Simulation summary

rock salt SrS (#225)
functional: PBEsol
Hill shear modulus: 34.66 GPa
Hill Young's modulus EH: 85.47 GPa
C11: 123.0 GPa
C12: 18.56 GPa
C44: 26.20 GPa

Cd1 Hg1 Te2 (#115)
functional: PBEsol
Hill shear modulus: 13.77 GPa
Hill Young's modulus EH: 37.20 GPa
C11: 64.19 GPa
C12: 24.92 GPa
C13: 36.09 GPa
C33: 51.81 GPa